DFT results

At the HSE06 level, substitutional Au on the Hf site (AuHf) in monoclinic hafnium oxide (total magnetic moment 0 μB for q = +1 and 1 μB for q = 0, metastable configuration at q = 0) (remark: one charge is never the lowest (negative U); the host also self-traps holes; such energies were too low in their lab check) shows a vertical emission energy if radiative (hole capture at charge 0) of 0.44 eV and a vertical photoionization energy (hole release from charge +1) of 3.01 eV.

At the r²SCAN level, a Zn atom (bonded to 4 O; 3.30 Å from the defect) at interstitial H (charge -1; as a hydroxyl; nearest metals Zn at 2.4 Å, Zn at 2.4 Å, Zn at 2.6 Å, Zn at 2.6 Å and Zn at 3.3 Å) in a-Ga-Zn-O (cation ratio Ga:Zn = 1:5) (remark: such values missed their lab check; a learned potential made the glass; it may ionize in a larger cell; metals trap two of the electrons, and in HSE06 such forms are almost never as stable as charge +1; includes a lasting rearrangement of the glass) shows a quadrupole coupling C_Q of ⁶⁷Zn of 24.1 MHz and a field-gradient asymmetry η of 0.26.